{"formula": "rearranged amorphous Si₃N₄ with F and NH", "case": "one impact of a neutral 5 eV O atom, 0° incidence, line of flight 1.77 Å from H located 0.7 Å above the top and 1.30 Å from N located at the top, surface temperature 0 K", "xc": "r2SCAN molecular dynamics", "remark": "one trajectory, not a mean; a learned potential made the glass", "max. O depth relative to the highest host atom (positive below, negative above) [Å]": 0.18, "shortest distance reached between the projectile and any fluorine atom [Å]": 2.88, "shortest distance reached between the projectile and any hydrogen atom [Å]": 1.72, "shortest distance reached between the projectile and any nitrogen atom [Å]": 1.39, "shortest distance reached between the projectile and any silicon atom [Å]": 1.39}